First-principles data

β-trisilicon tetranitride, Re replacing Si (Re$_{\mathrm{Si}}$), M$_{tot}$ = 2 μ_B at q = -5, M$_{tot}$ = 1 μ_B at q = -6 / DD-r2SCAN (remark: an unsure charge correction; such values missed their lab check) / E(q = -5, R$_{eq}$ of q = -6) − E(q = -5, R$_{eq}$ of q = -5) 0.76 eV / Huang–Rhys factor for lattice relaxation after the charge-state change -6 → -5, evaluated in charge state -5 13 / effective phonon energy at charge -5, -5/-6 configuration coordinate 47 meV / E(q = -6, R$_{eq}$ of q = -5) − E(q = -6, R$_{eq}$ of q = -6) 0.83 eV / Huang–Rhys factor for lattice relaxation after the charge-state change -5 → -6, evaluated in charge state -6 14 / effective phonon energy at charge -6, -5/-6 configuration coordinate 48 meV
monoclinic hafnium(IV) oxide, complex of F replacing O and H at an interstitial site (F$_{\mathrm{O}}$–H$_{\mathrm{i}}$), 4-coordinate O site, mean O–Hf bond length 2.20 Å, spin-only moments 1 μB (charge -1) and 0 μB (charge -2), charge -1 in a higher-lying local minimum / r2SCAN (remark: it has rearranged away from the named sites; one charge is never the lowest (negative U); such values missed their lab check) / E(q = -1, R$_{eq}$ of q = -2) − E(q = -1, R$_{eq}$ of q = -1) 0.85 eV / Huang–Rhys factor for lattice relaxation after the charge-state change -2 → -1, evaluated in charge state -1 27 / effective phonon energy at charge -1, -1/-2 configuration coordinate 24 meV / effective phonon energy at charge -2, -1/-2 configuration coordinate 25 meV
alpha-gallium mononitride, Au at an interstitial site (Au$_{\mathrm{i}}$), M$_{tot}$ = 0 μ_B at q = +1, M$_{tot}$ = 1 μ_B at q = 0, metastable state at q = +1 / HSE06 (remark: such values missed their lab check) / E(q = +1, R$_{eq}$ of q = 0) − E(q = +1, R$_{eq}$ of q = +1) 0.86 eV
diamond cubic elemental silicon, complex of Au at a substitutional site and In at a substitutional site (Au$_{\mathrm{Si}}$–In$_{\mathrm{Si}}$), M$_{tot}$ = 1 μ_B at q = +1, M$_{tot}$ = 2 μ_B at q = 0 / HSE06 (remark: the spin is unsure; such values missed their lab check) / E(q = +1, R$_{eq}$ of q = 0) − E(q = +1, R$_{eq}$ of q = +1) 0.07 eV / Huang–Rhys factor for lattice relaxation after the charge-state change 0 → +1, evaluated in charge state +1 4.7 / effective phonon energy at charge +1, +1/0 configuration coordinate 14 meV / E(q = 0, R$_{eq}$ of q = +1) − E(q = 0, R$_{eq}$ of q = 0) 0.08 eV / Huang–Rhys factor for lattice relaxation after the charge-state change +1 → 0, evaluated in charge state 0 5.7 / effective phonon energy at charge 0, +1/0 configuration coordinate 14 meV